DFT results

## Li4Y3PuSe8 [R-3m]
r2SCAN results
average Bader charge of Li: 0.91 e
average Bader charge of Y: 1.96 e
average Bader charge of Pu: 1.72 e
average Bader charge of Se: -1.41 e

## FeIr [Cm]
r2SCAN results
Fe 3d partial density of states at the Fermi level per eV per Fe atom: 0.73
Ir 5d partial density of states at the Fermi level per eV per Ir atom: 0.54

## K5AsS4Cl2 [Amm2]
HSE06 results
theoretical smallest valence-to-conduction band separation at the same k-point: 3.31 eV
theoretical Eg^SOC: 3.31 eV

## ZnC [P-3m1]
r2SCAN+rVV10 results
Zn 3d orbital occupancy per atom: 10
DOS-weighted average of E − EF over occupied Zn 3d states: -7.63 eV
C 2p orbital occupancy per atom: 2.9
DOS-weighted average of E − EF over occupied C 2p states: -7.47 eV

## 6H-perovskite NaBa3Ir2O9
r2SCAN results
Ir–O nearest-neighbor distance: 1.88 Å
Na–O nearest-neighbor distance: 2.23 Å
Ba–O nearest-neighbor distance: 2.94 Å

## Sc2PTe [P6_3/mmc]
r2SCAN results
Sc–P nearest-neighbor distance: 2.64 Å
Sc–Te nearest-neighbor distance: 2.97 Å

## KTlMnCl4 [P2_1/m]
r2SCAN+U+rVV10 results
electron density-of-states effective mass: 1.2 m0
effective density of states for electrons at T = 300 K: 3.3e+19 cm^-3
CB1–CB2 separation within the CBM spin channel: 0.15 eV
effective mass of holes: 13 m0
hole density-of-states effective mass: 10 m0
effective valence band density of states (300 K): 8e+20 cm^-3

## orthorhombic As
r2SCAN+rVV10 results
spectral reflectance R(λ) at 450 nm: 45 %
spectral reflectance R(λ) at 550 nm: 42 %
spectral reflectance R(λ) at 633 nm: 40 %
spectral reflectance R(λ) at 650 nm: 40 %